* fcc argon: HSE06+BSE electron–hole binding energy of the lowest direct excitonic state 2.482 eV, energy of the first bright exciton 7.708 eV, index of refraction n at a wavelength of 589 nm accounting for electron-hole attraction 1.393 [lab value: exciton binding energy 2.08 eV (solid, 20 K, n = 1 exciton, including central cell correction, vacuum ultraviolet reflectance), refractive index 1.29 (solid, at 488 nm, 60 K)]
* B2 Ge1 O6 Zn1 (space group #148): HSE06+BSE electron–hole binding energy of the lowest direct excitonic state 0.674 eV, energy of the first bright exciton 5.569 eV, index of refraction n at a wavelength of 589 nm accounting for electron-hole attraction 1.879
* Cd1 F3 Na1 (space group #161): HSE06+BSE electron–hole binding energy of the lowest direct excitonic state 1.222 eV, R(589 nm) 4.795 %, n(589 nm) 1.561
* yttrium oxytelluride (Y2O2Te) (space group #139), +1% biaxial strain in the (110) plane: HSE06+BSE electron–hole binding energy of the lowest direct excitonic state 0.325 eV, energy of the first bright exciton 2.599 eV
* Al1 B4 N5 (space group #119), -1.5% biaxial strain in the (100) plane, other dimensions held: HSE06+BSE electron–hole binding energy of the lowest direct excitonic state 0.381 eV, index of refraction n at a wavelength of 589 nm accounting for electron-hole attraction 2.142
* MgCd2F6 (space group P-31m): HSE06+BSE electron–hole binding energy of the lowest direct excitonic state 1.451 eV, energy of the first bright exciton 4.981 eV, index of refraction n at a wavelength of 589 nm accounting for electron-hole attraction 1.556
* Be1 C1 N2 (space group #122): HSE06+BSE electron–hole binding energy of the lowest direct excitonic state 1.047 eV, energy of the first bright exciton 5.017 eV, index of refraction n at a wavelength of 589 nm accounting for electron-hole attraction 1.981
* As1 O8 Sc2 V1 (space group #82): HSE06+BSE electron–hole binding energy of the lowest direct excitonic state 1.109 eV, R(589 nm) 14.92 %, n(589 nm) 2.259
* zirconium orthogermanate (ZrGeO4) (space group #119): G0W0+BSE electron–hole binding energy of the lowest direct excitonic state 0.681 eV, energy of the first bright exciton 4.726 eV, index of refraction n at a wavelength of 589 nm accounting for electron-hole attraction 2.034
* C10H18Br2N4S2Sn (space group #2), at 3 GPa: HSE06+BSE electron–hole binding energy of the lowest direct excitonic state 0.936 eV, energy of the first bright exciton 3.691 eV, index of refraction n at a wavelength of 589 nm accounting for electron-hole attraction 2.163
* C3H9ClSn (space group #11): HSE06+BSE electron–hole binding energy of the lowest direct excitonic state 1.562 eV, energy of the first bright exciton 4.513 eV, index of refraction n at a wavelength of 589 nm accounting for electron-hole attraction 1.751
* F5 Na1 (space group #141): G0W0+BSE (remark: doubtful: the k-mesh, or the interpolation on it, may be too coarse) electron–hole binding energy of the lowest direct excitonic state 0.828 eV, energy of the first bright exciton 1.473 eV, photon energy at which the absorption coefficient reaches 10 μm⁻¹ 1.609 eV
* F8 Nb1 Sc1 (space group #38): G0W0+BSE electron–hole binding energy of the lowest direct excitonic state 1.964 eV, energy of the first bright exciton 7.259 eV, index of refraction n at a wavelength of 589 nm accounting for electron-hole attraction 1.595
* NaAlSiS4 (space group I-4): HSE06+BSE electron–hole binding energy of the lowest direct excitonic state 0.831 eV, energy of the first bright exciton 4.339 eV, index of refraction n at a wavelength of 589 nm accounting for electron-hole attraction 2.284
* LiTcO4 (space group Cmcm): HSE06+BSE electron–hole binding energy of the lowest direct excitonic state 2.857 eV, energy of the first bright exciton 3.455 eV, photon energy at which the absorption coefficient reaches 10 μm⁻¹ 3.424 eV
* SnSi4O9 (space group C2), at 3 GPa: G0W0+BSE electron–hole binding energy of the lowest direct excitonic state 0.735 eV, energy of the first bright exciton 4.700 eV, index of refraction n at a wavelength of 589 nm accounting for electron-hole attraction 1.905
* Ba1 Fe1 O6 Sb1 (space group #149): HSE06+BSE electron–hole binding energy of the lowest direct excitonic state 1.051 eV, energy of the first bright exciton 1.907 eV
* Ba1 O8 P2 Se1 (space group #12): HSE06+BSE electron–hole binding energy of the lowest direct excitonic state 0.838 eV, energy of the first bright exciton 3.726 eV, index of refraction n at a wavelength of 589 nm accounting for electron-hole attraction 1.983
* C4H12I4N2 (space group P-1): G0W0+BSE electron–hole binding energy of the lowest direct excitonic state 1.388 eV, energy of the first bright exciton 3.372 eV
* sodium octafluorotantalate (Na3TaF8) (space group #15): evGW0+BSE electron–hole binding energy of the lowest direct excitonic state 3.421 eV, energy of the first bright exciton 8.044 eV, index of refraction n at a wavelength of 589 nm accounting for electron-hole attraction 1.443
* LiAgMoO4 (space group I-4): HSE06+BSE electron–hole binding energy of the lowest direct excitonic state 1.373 eV, energy of the first bright exciton 3.070 eV, index of refraction n at a wavelength of 589 nm accounting for electron-hole attraction 2.058
* LiNbO3-type lithium metatantalate, -1% uniaxial strain along [1-100]: HSE06+BSE electron–hole binding energy of the lowest direct excitonic state 0.517 eV, index of refraction n at a wavelength of 589 nm accounting for electron-hole attraction 2.294 [lab value: unstrained LiTaO3 (R3c): refractive index 2.18 (at 633 nm, zero field)]
* C2 Cl1 N1 O1 (space group #2): G0W0+BSE electron–hole binding energy of the lowest direct excitonic state 3.829 eV, energy of the first bright exciton 5.189 eV, index of refraction n at a wavelength of 589 nm accounting for electron-hole attraction 1.616
* Ac1 Fe1 H6 Li1 (space group #156), -0.5% uniaxial strain along [0001]: HSE06+BSE electron–hole binding energy of the lowest direct excitonic state 0.655 eV